formula & space group & case & functional & remark & E$_{surf}$ [J m⁻²] \\
\hline
fluorite-type PtSn$_2$ & - & (311) surface plane, 7.8 Å thin film & PET-OMAD-S (machine-learned potential) & - & 0.87 \\
YPd7Si2 & I4/mmm & (100) surface, 6.0 Å film & SevenNet-l3i5 (machine-learned potential) & - & 1.31 \\
HfGeSe & P4/nmm & (100) surface, 3.7 Å film & r2SCAN meta-GGA & - & 0.82 \\
LaNiGe & P4/nmm & (100) surface plane, 8.4 Å thin film & mBEEF & doubtful: it includes the strain energy of another functional's geometry & 0.99 \\
AgAuSn & F-43m & (110) surface, 9.0 Å film & SevenNet-l3i5 (machine-learned potential) & - & 0.50 \\
Au$_4$InSn$_2$ & Pbam & (010) surface plane, 15.6 Å thin film & r2SCAN meta-GGA & - & 0.66 \\
HfAg & P4/nmm & (001) surface plane, 13.1 Å thin film & r2SCAN meta-GGA & - & 2.89 \\
Ba$_5$Mg & C2/m & (100) surface plane, 13.6 Å thin film & HSE06 hybrid DFT & doubtful: it includes the strain energy of another functional's geometry & 0.28 \\